{"compound": "(N2H5)(N5) (hydrazinium pentazolate)", "space_group": "P2_1/c", "method": "r2SCAN+rVV10", "m_h* along b [m_0]": 5.0, "m_h* (19° from c) [m_0]": 6.8, "hole effective mass at 19 degrees from the direction perpendicular to the bc plane [m_0]": 22}
{"compound": "Pd2RhO4", "space_group": "C2/m", "method": "DFT (r2SCAN)", "distance between the nearest palladium and oxygen atoms [angstrom]": 1.96, "distance between the nearest rhodium and oxygen atoms [angstrom]": 1.98}
{"compound": "C6H21BN3P", "space_group": "Cc", "method": "r2SCAN+rVV10", "average Bader volume of C [Å³]": 9.1, "average Bader volume of H [Å³]": 7.3, "average Bader volume of B [Å³]": 3.8, "average Bader volume of P [Å³]": 8.3, "average Bader volume of N [Å³]": 12.0}
{"compound": "Ba2PuO5", "space_group": "C2/c", "method": "DFT (r2SCAN)", "electron effective mass along c [m_0]": 2.8}
{"compound": "Na3PdH4", "space_group": "Pmn2_1", "method": "hybrid DFT (HSE06)", "calculated electronic band gap [eV]": 0.00}
{"compound": "CaAl2SiO6", "space_group": "Cc", "method": "r2SCAN shifted to the HSE06 gap", "direct optical absorption onset E_onset at 1 μm⁻¹ [eV]": 6.86, "calculated onset energy in excess of the band gap E_g [eV]": 0.22, "direct optical absorption onset E_onset at 10 μm⁻¹ [eV]": 7.77, "direct contribution to the absorption coefficient at 589 nm [per μm]": 0.00, "ideal solar cell efficiency η (thickness L = 0.5 μm, direct absorption) [%]": 0.0}
{"compound": "CsRbGeSe2S", "space_group": "C2/m", "method": "r2SCAN+rVV10 shifted to the HSE06 gap", "refractive index for 589 nm light polarised parallel to the b-axis": 1.97, "principal refractive index at 589 nm (63° from a)": 2.14, "refractive index at 589 nm at 26° to the c axis": 2.18}
{"compound": "HfRh2Zn", "space_group": "P4/mmm", "method": "DFT (r2SCAN)", "incompressibility [GPa]": 199}
{"compound": "BaNiAl4", "space_group": "Cmcm", "method": "DFT (r2SCAN)", "width of the hyperbolic region [eV]": 0.00, "average interband dielectric loss factor ε″ over the 800–2500 nm band": 42}
{"compound": "Li4NiTaO6", "space_group": "C2", "method": "r2SCAN+U", "distance between the nearest nickel and oxygen atoms [angstrom]": 1.88, "distance between the nearest tantalum and oxygen atoms [angstrom]": 1.96, "distance between the nearest lithium and oxygen atoms [angstrom]": 2.02}
{"compound": "C12H34N2Nd2O26P4", "space_group": "P-1", "method": "r2SCAN+rVV10", "average Bader charge of N [e]": -1.07, "average Bader charge of H [e]": 0.37, "average Bader charge of Nd [e]": 2.37, "average Bader charge of C [e]": 0.51, "average Bader charge of P [e]": 3.69, "average Bader charge of O [e]": -1.39}
{"compound": "MnNi2Rh", "space_group": "P4/mmm", "method": "DFT (r2SCAN)", "magnetic moment per atom [μ_B/atom]": 1.34}